First-principles data

Calculations on rhombohedral N2Sc3 (space group R-3m, rhombohedral) with DFT-r2SCAN yield a heat of formation of -1.74 eV/atom. Calculations on Al2SnO5 (space group Cmcm) with DFT-r2SCAN yield a V/N of 10.9 A^3/atom. Calculations on In3Se4 (space group R-3m) with r²SCAN+rVV10 yield a V/N of 25.2 A^3/atom. Calculations on the (01-1) surface of Ti5O8 (space group P1) with DFT-r2SCAN yield a specific surface energy of 1.32 J m⁻². Calculations on tetragonal AsCu4Ge3La2 (space group P4mm, tetragonal) with DFT-r2SCAN yield a net magnetization of 0.00 μ_B/atom. Calculations on MgMnB2O5 (space group P-1) with DFT-HSE06 yield a calculated E_g (direct) of 5.08 eV, a ρ of 3.34 g/cc and an energy relative to the most stable decomposition products of 2 meV atom⁻¹. With BEEF-vdW, we obtain for interstitial N in MgPd3 (space group I4/mmm) a binding energy of a single interstitial N atom of -1.29 eV, a V(host + one N atom) − V(host) of 8.9 Å^3 and a change in total cell magnetisation on addition of one nitrogen atom of 0.00 μB. With the study of a defect in DD-RSH-CAM (with r²SCAN's lattice and size correction), we obtain for a Si vacancy (V_Si) in cubic GeSi7 (space group P-43m, cubic) a depth of the defect donor level below the conduction band edge (DD-RSH-CAM functional) of 0.81 eV.